First-principles data

| Compound | Case | Method | Remark | IR intensity per cell with the field normal to the surface [km/mol] |
|---|---|---|---|---|
| Si(001)-(2×1):H surface (termination intact outside the sites involved) | band of the symmetric Ge-H stretch of GeH2 bonded to Ge and Si (one mode per cell) at the reacting site after the step Ge2H6(g) → Ge2H5* + H* (at the two atoms of one dimer (bare Si and bare Si)), computational cell 2.4 nm² in area | r2SCAN+rVV10 | not checked against measurements; the product may have lower forms | 2.8 |